With DFT-r2SCAN, we obtain for a neutral v_Ge center in BaPtIrGe2 (I-4m2, #119) (25-atom cell, from the pure elements) a defect formation energy of 1.68 eV.
With DFT-HSE06, we obtain for a neutral v_As center (site 4 of 4) in InGa4NAs4 (Cm, #8) (30-atom cell, from the pure elements) (remark: doubtful: it includes the strain energy of another functional's geometry) a defect formation energy of 2.77 eV.
With DFT-r2SCAN, we obtain for a neutral Li_Ru center in LiCa2RuO6 (P2_1/c, #14) (40-atom cell) a mean outward shift of the defect site's first shell of neighbours of 0.090 Å and a largest shift of a host atom of 0.377 Å.
Calculations on Bi substituting for Ta in GdTaO4 (P2/c) (1 in 4) with PBEsol+SOC yield a theoretical widest gap near the Fermi level of 2.026 eV and a theoretical gap between filled and empty levels of 2.026 eV.
Calculations on MgBePb2P4 (I-4, #82) with SevenNet-0 (machine-learned potential) yield an elastic constant C44 of 15.71 GPa, a highest zone-centre vibration of the computed cell of 490.4 cm⁻¹, a Poisson's ratio (Hill average) of 0.409, a longitudinal speed of sound in a polycrystal of 3.689 km/s, a transverse speed of sound in a polycrystal of 1.445 km/s and an elastic Debye temperature of 167.8 K.
Calculations on the (010) facet of Pd3Ge (Pnma, #62) (3.9 Å film) with DFT-HSE06 yield a work function of 4.42 eV.
With Stillinger-Weber (force field), we obtain for Cd4Zn2Se5Te (Cm, #8) a volume of 27.0 Å³ per atom.
With DFT (LDA), we obtain for CoPt5Ni4 (P4/mmm, #123) (remark: doubtful: it includes the strain energy of another functional's geometry) an energy of formation of -0.07 eV per atom.
With rSCAN, we obtain for a Ge_Si center in Hf3Si (Pm-3n, #223) (25% Ge) a density of states within about 0.4 eV of the Fermi level of 0.992 states/eV per atom.
With DFT-PBEsol, we obtain for a S_N center in Ti4WC4N (R-3m, #166) (1 in 4) a density of states within about 0.4 eV of the Fermi level of 0.346 states/eV per atom.
Calculations on the (100) facet of YCo2Ge2 (I4/mmm, #139) (5.8 Å film) with r2SCAN+rVV10 yield a surface energy of 2.24 J/m².
With HSEsol, we obtain for CdInGaGeN4 (I-4) a hole mass (harmonic mean over directions) of 0.375 m_e.